Computed values

* MgTl [R-3m, rhombohedral], (0001) face: RPBE (remark: relaxed again to a c axis 6% longer than its try's) E_ad of Cl using RPBE -0.41 eV
* Mg2Zr3 [P-3m1, trigonal], face: (0 0 1): a learned potential, on slabs that it relaxed and DFT didn't Wulff-averaged surface energy from slabs optimized by a machine learning interatomic potential without DFT relaxation 1.26 J m⁻², surface area share of the dominant form in the equilibrium morphology (slabs relaxed by ML potential, not DFT) 33 %, flatness of the Wulff polyhedron based on surface slabs relaxed only with a machine-learned force field 1.45, elongation of the equilibrium crystal shape from slabs relaxed with a machine-learned potential rather than DFT 1, sphericity of the equilibrium crystal shape from slabs relaxed with a machine-learning potential rather than DFT 0.92, area fraction of {001} facets in the Wulff shape (MLIP-relaxed slabs, no DFT relaxation) 33 %
* HgZr2TiS6 [P-3m1, trigonal]: r2SCAN V/N 24 Å³ per atom
* PuHfNi2 [Amm2]: r2SCAN total magnetic moment per atom 0.0 μB per atom
* Mg4PdO6 [C2/m, monoclinic]: r2SCAN calculated E_gap 2.3 eV
* RaBa3O4 [Pm-3m, cubic]: r2SCAN calculated density 6.66 g/cc, energy above the convex hull of competing phases 8 meV per atom, crystal binding energy relative to isolated atoms 5.06 eV atom⁻¹
* MgNi2In2Sn [R3m, rhombohedral]: r2SCAN V/N 19 Å³ per atom
* Ba3AlSnF5 [R-3m, rhombohedral]: r2SCAN calculated E_gap 0.4 eV
* KNaO [P4/nmm, tetragonal]: HSE06+D3 V/N 15 Å³ per atom
* LaRuGa [P4/nmm, tetragonal], (001) face: RPBE (remark: on (001), nearest to Ga) RPBE energy of N2 fragments coadsorbed on neighboring sites 0.63 eV
* Ti3Nb2Ge3 [P63/mcm, hexagonal]: r2SCAN incompressibility 149 GPa, shear modulus G 67 GPa, Young's modulus 176 GPa
* K2HgO2 [I4/mmm, tetragonal]: r2SCAN+rVV10 total magnetic moment per atom 0.0 μB per atom
* B-doped diamond (C) with N_B = 10^19 cm⁻³ and T_growth = 1700 °C: VASP (PBEsol with hybrid band edges) log10 of the free hole concentration p in cm⁻³ 16.64, decimal logarithm of the solubility in atoms per cubic centimetre 19.76, solute supersaturation Δμ -0.515 eV
* 650 °C-grown Ge with 10^20.2/cm³ Ga doping: HSE (25% exact exchange in Si, 33% in Ge) defect energies with mass action log10 of the free hole concentration p in cm⁻³ 20.20, solute supersaturation Δμ -0.198 eV
* ZrOF [P21/c, monoclinic]: r2SCAN+D4 total magnetic moment per atom 0.0 μB per atom
* Cs6PtTe [Amm2, orthorhombic]: rev-vdW-DF2 formation energy per atom -0.4 eV atom⁻¹
* CaThGe3 [Cmcm]: r2SCAN formation energy per atom -0.6 eV atom⁻¹
* Tl2AlSe2Br [Cmme, orthorhombic]: HSE06+D3 calculated direct gap E_g^dir 2.31 eV, calculated density 6.20 g/cc
* Ag3RhCl6 [R3, rhombohedral]: r2SCAN total magnetic moment per atom 0.0 μB per atom
* KPt2 [Imma], no spin: r2SCAN+rVV10 calculated density 11.25 g/cc, crystal binding energy relative to isolated atoms 4.22 eV atom⁻¹, density of states at the Fermi level 0.96 per eV per atom
* GdHoAl6 [P-6m2, hexagonal]: r2SCAN (remark: 4f moments left out) total magnetic moment per atom 0.0 μB per atom
* ThFe2GeSi [I4mm, tetragonal]: r2SCAN largest atomic magnetic moment 2.46 μB, J_s 0.00 T, absolute spin polarisation at the Fermi level 0.0 %, energy by which FM order is favored over the best competing order -28.2 meV per magnetic atom
* W3MoC4 [Imm2], (001) surface: learned potential, on a structure that it relaxed and DFT didn't MLIP adsorption energy of N (MLIP-relaxed structure, no DFT relaxation) -1.27 eV
* Y6FeSb2 [Pmm2, orthorhombic], (001) face: PET-MAD (on structures that it relaxed, not DFT) activation energy for dissociative chemisorption of N2(g) (ML potential energies and geometries) 0.00 eV, MLIP activation barrier E_a for dissociation of adsorbed N2 at MLIP-optimized geometries 0.80 eV